Simulation summary

MnFe3Al2 (space group Cmmm)
functional: DFT (LDA)
remark: doubtful: it includes the strain energy of another functional's geometry
formation energy: -0.31 eV per atom

ordered Al0.5In0.5P0.5Sb0.5 (space group Pm)
functional: DFT (r2SCAN)
formation energy: -0.33 eV per atom

HfZrSi2O8 (space group Cm)
functional: SevenNet-0 (machine-learned potential)
formation energy: -3.00 eV per atom

NiAgIn4 (space group P4/mmm)
functional: SevenNet-l3i5 (machine-learned potential)
formation energy: -0.10 eV per atom

Au6CdBi (space group Pmm2)
functional: DFT-PBEsol
formation energy: -0.05 eV per atom

Sc3Pd4Zn2 (space group C2/m)
functional: DFT (r2SCAN)
formation energy: -0.79 eV per atom

La2ScGaO6 (space group C2/m)
functional: hybrid DFT (HSE06)
formation energy: -3.23 eV per atom

Zr4TiTaN6 (space group Amm2)
functional: PET-OMat-S (machine-learned potential)
formation energy: -1.62 eV per atom

W3GeSi5 (space group I4mm)
functional: hybrid DFT (HSE06)
remark: doubtful: it includes the strain energy of another functional's geometry
formation energy: -0.29 eV per atom

BaGd2Se3 (space group C2/m)
functional: DFT-PBEsol
formation energy: -1.97 eV per atom

LaRuSn (space group P4/nmm)
functional: MS0
remark: doubtful: it includes the strain energy of another functional's geometry
formation energy: -0.61 eV per atom

CsKCdPb (space group Ama2)
functional: DFT-PBEsol
formation energy: -0.16 eV per atom

Y2NbVO8 (space group I-4m2)
functional: AM05
remark: doubtful: it includes the strain energy of another functional's geometry
formation energy: -3.12 eV per atom

ScInSn (space group Cmcm)
functional: DFT (r2SCAN)
formation energy: -0.49 eV per atom

CeNiAlSi3 (space group Cmcm)
functional: MACE-MPA-0 (machine-learned potential)
formation energy: -0.50 eV per atom

HfTiFe4 (space group P-3m1)
functional: MACE-MPA-0 (machine-learned potential)
formation energy: -0.30 eV per atom

CdHg3BeSe5 (space group Imm2)
functional: PET-MAD-S 1.6 (machine-learned potential)
formation energy: -0.45 eV per atom

CaTiSeO6 (space group P-31m)
functional: DFT-PBEsol
formation energy: -1.92 eV per atom

Cs2MgBr2Cl2 (space group I4/mmm)
functional: hybrid DFT (HSE06)
formation energy: -2.00 eV per atom

Mg4Rh2NiAu (space group R-3m)
functional: DFT-PBEsol
formation energy: -0.41 eV per atom

ZrNbI6 (space group P-31m)
functional: r²SCAN+D3(BJ)
remark: doubtful: a missing or small moment may come from starting with too little spin, or none
formation energy: -1.09 eV per atom

CsRb2Ag3BiSb (space group R3m)
functional: optB88-vdW
formation energy: -0.38 eV per atom

RuNi2Cu5 (space group C2/m)
functional: DFT (r2SCAN)
formation energy: 0.13 eV per atom

TiRhAgSn (space group F-43m)
functional: BLYP
formation energy: -0.20 eV per atom